Calculated properties

r²SCAN+rVV10 gives Cs2ScGaS4 (Fddd) an average Cs Bader charge of 0.83 e, an average Sc Bader charge of 1.76 e, an average Ga Bader charge of 1.22 e and an average S Bader charge of -1.16 e. r2SCAN gives tetragonal Nb6MoZn (I4/mmm) an average Nb Bader charge of 0.22 e, an average Mo Bader charge of -0.77 e and an average Zn Bader charge of -0.56 e. r2SCAN gives Zr8C3As2N3 (P-3m1) an average Zr Bader charge of 1.87 e, an average C Bader charge of -2.08 e, an average As Bader charge of -1.42 e and an average N Bader charge of -1.97 e. r2SCAN predicts that orthorhombic Dy3NSe3 (Pnma) has an average Dy Bader charge of 1.91 e, an average N Bader charge of -1.77 e and an average Se Bader charge of -1.32 e. r²SCAN+rVV10 predicts that Rb2Te2 (P-62m) has an average Rb Bader charge of 0.78 e and an average Te Bader charge of -0.78 e. r2SCAN gives tetragonal Sc5Co2Cu (I4/mcm) an average Sc Bader charge of 1.30 e, an average Co Bader charge of -2.24 e and an average Cu Bader charge of -1.95 e. r2SCAN gives orthorhombic Ca3Ni4Si4 (Immm) an average Ca Bader charge of 1.40 e, an average Ni Bader charge of -0.70 e and an average Si Bader charge of -0.35 e. r2SCAN gives orthorhombic YPdPtAg (Pmmm) an average Y Bader charge of 1.77 e, an average Pd Bader charge of -0.54 e, an average Pt Bader charge of -1.05 e and an average Ag Bader charge of -0.18 e.